Crystal	Space group	System	Method	Remark	Result
Pt₃NiSi₄	No. 26	-0.75% biaxial strain in the (001) plane	DFT-PBE	doubtful	elastic strain energy 1.342 meV per atom
Zr3W2Si3	P63/mcm	+3.6% shear strain between [11-20] and [1-100]	PET-OMat-S (machine-learned potential)	-	elastic strain energy 6.009 meV per atom; shear stress τ 3.139 GPa
LaLuCO	R3m	+3% uniaxial strain along [0001]	DFT-PBEsol	-	elastic strain energy 6.456 meV per atom; uniaxial normal stress (compression negative) 4.573 GPa
HgZnSeTe	No. 160	+2% uniaxial strain along [11-20]	DFT-HSE06	doubtful: it includes the strain energy of another functional's geometry	elastic strain energy 3.251 meV per atom
ζ′-Au₅Sn	-	-1.5% uniaxial strain along [1-100]	PET-OMat-S (machine-learned potential)	-	elastic strain energy 0.376 meV per atom; uniaxial normal stress (compression negative) -0.474 GPa
SnSi5C2	Cm	+3% biaxial strain in the (001) plane, other dimensions held	MACE-MPA-0 (machine-learned potential)	-	elastic strain energy 18.68 meV per atom; average in-plane stress (tensile positive) 5.560 GPa
AuAg₃In	No. 160	+1.5% biaxial strain in the (0001) plane	DFT-PBEsol	doubtful	elastic strain energy 3.108 meV per atom
AgNi	No. 123	-2.4% uniaxial strain along [001]	EAM (force field)	-	elastic strain energy 1.147 meV per atom; uniaxial normal stress (compression negative) -0.984 GPa
tetragonal ZrO₂	-	-1.2% biaxial strain in the (110) plane	MACE-MPA-0 (machine-learned potential)	-	elastic strain energy 4.207 meV per atom; average in-plane stress (tensile positive) -4.939 GPa
ordered Mg₀.₂₅Zn₀.₇₅O	No. 156	+1% biaxial strain in the (0001) plane, other dimensions held	DFT-PBEsol	-	elastic strain energy 1.693 meV per atom; average in-plane stress (tensile positive) 3.105 GPa
Y₂NiAlO₆	No. 148	-1% biaxial strain in the (0001) plane	SevenNet-0 (machine-learned potential)	-	elastic strain energy 1.801 meV per atom; average in-plane stress (tensile positive) -2.660 GPa
RuAl₂	No. 139	-1.5% uniaxial strain along [100]	DFT-PBE	-	elastic strain energy 2.430 meV per atom; uniaxial normal stress (compression negative) -3.514 GPa
K₂BaSnO₄	No. 12	+1.2% biaxial strain in the (100) plane	DFT-PBEsol	-	elastic strain energy 2.107 meV per atom; average in-plane stress (tensile positive) 1.757 GPa
ordered Ge₀.₂₅Si₀.₇₅	No. 115	-1.5% biaxial strain in the (001) plane	GFN1-xTB (tight binding)	-	elastic strain energy 4.088 meV per atom; average in-plane stress (tensile positive) -1.945 GPa
Cu₆TaNbTe₈	No. 111	+1.6% biaxial strain in the (110) plane, other dimensions held	PET-MAD-S 1.6 (machine-learned potential)	-	elastic strain energy 3.374 meV per atom; average in-plane stress (tensile positive) 1.200 GPa
Sc₃Al₂InN₆	No. 12	+3% biaxial strain in the (001) plane, other dimensions held	SevenNet-0 (machine-learned potential)	-	elastic strain energy 28.02 meV per atom; average in-plane stress (tensile positive) 12.67 GPa